transition state of the gas-phase protolysis Ni(CH2CHCH2)Cp + HBr → NiCpBr + CH3CHCH2, singlet path / ωB97X-D3(BJ) / d(Ni–C) of the breaking bond: 1.93 angstrom / Mayer bond order (MBO) of the Ni–C bond being broken: 1.70 / d(H–Br) of the breaking bond: 1.98 angstrom / Mayer bond order (MBO) of the H–Br bond being broken: 0.40 / forming Ni–Br bond length: 3.49 angstrom / Mayer bond index for the forming Ni-Br bond: 0.08
product complex of the gas-phase protolysis NiCp2 + HBr → NiCpBr + CpH, triplet / ωB97X-D3(BJ) / d(Ni–C) for the bond broken by the reaction: 2.48 angstrom / Mayer bond order for the nickel–carbon bond that undergoes cleavage in the reaction: 0.42 / d(H–Br) for the bond broken by the reaction: 5.10 angstrom / Mayer bond order for the hydrogen–bromine bond that undergoes cleavage in the reaction: 0.00 / d(Ni–Br) for the bond formed by the reaction: 2.32 angstrom / Mayer bond index of the Ni-Br bond that the reaction creates: 0.88